- RuCo2Ag (P3m1), (11-20) surface, 7.9 Å film: mBEEF (remark: doubtful: it includes the strain energy of another functional's geometry) specific surface energy 1.43 J/m²
- ZrVS4(010) surface (Pc), 6.0 Å film: SevenNet-l3i5 (machine-learned potential) specific surface energy 0.18 J/m²
- Pt3Pd2Zn4(11-20) surface (P-3m1), 4.3 Å film: BLYP (remark: doubtful: it includes the strain energy of another functional's geometry) specific surface energy 0.95 J/m²
- GaAl2As3 (P3m1), (11-20) surface, 8.0 Å film: PBEsol+D3 (remark: doubtful: it includes the strain energy of another functional's geometry) specific surface energy 0.96 J/m²
- InAl4P2As3(100) surface (Imm2), 4.0 Å film: DFT (PBEsol) specific surface energy 0.66 J/m²
- Cu4MnTe4(001) surface (I-42m), 17.7 Å film: BEEF-vdW (remark: doubtful: it includes the strain energy of another functional's geometry) specific surface energy 0.40 J/m²
- CsYSnCl6(11-20) surface (P312), 3.6 Å film: HSE12s (remark: doubtful: it includes the strain energy of another functional's geometry) specific surface energy 0.17 J/m²
- TiNb5 (Cmmm), (100) surface, 4.6 Å film: PET-MAD-S 1.6 (machine-learned potential) specific surface energy 2.21 J/m²
- LaPtAlSi2(100) surface (I4mm), 8.7 Å film: r²SCAN+SOC specific surface energy 1.08 J/m²
- YAlSi (I41md), (110) surface, 5.7 Å film: DFT (r2SCAN) specific surface energy 1.18 J/m²
- ordered ZnS0.5Te0.5(11-20) surface (R3m), 6.1 Å film: DFT (r2SCAN) specific surface energy 0.33 J/m²
- Rh3Sn4(100) surface (C2/m), 6.3 Å film: hybrid DFT (HSE06) (remark: doubtful: it includes the strain energy of another functional's geometry) specific surface energy 1.54 J/m²